compound, symmetry, theory, remark, result
radium neodymium platinum oxide (Ra2NdPtO6), Fm-3m, r2SCAN, 4f levels left out, "total moment (4f moments not included) 1 μB per formula unit; non-4f contribution to the magnetisation 0.073 T; spin polarization P at E_F (%, excl. 4f moments) -100"
dysprosium cobalt silicide (Dy2CoSi2), C2/m, r2SCAN, -, total moment (4f moments not included) 0.00 μB per formula unit
orthorhombic PrNiO3, -, r2SCAN+U, 4f levels left out, "total moment (4f moments not included) 1 μB per formula unit; non-4f contribution to the magnetisation 0.21 T; spin polarization P at E_F (%, excl. 4f moments) 100"
Tm2FeC4, Ibam, r2SCAN, -, total moment (4f moments not included) 0.00 μB per formula unit
NaNd2RuO6, P21/c, r2SCAN, -, total moment (4f moments not included) 0.00 μB per formula unit
neodymium cobalt silicide (NdCoSi), P4/nmm, r2SCAN, -, total moment (4f moments not included) 0.00 μB per formula unit
sodium dysprosium plutonium sulfide (Na4Dy3PuS8), R-3m, r2SCAN, -, total moment (4f moments not included) 5 μB per formula unit; non-4f contribution to the magnetisation 0.16 T
neodymium copper oxide (Nd2Cu2O5), Pbam, r2SCAN, -, total moment (4f moments not included) 0.00 μB per formula unit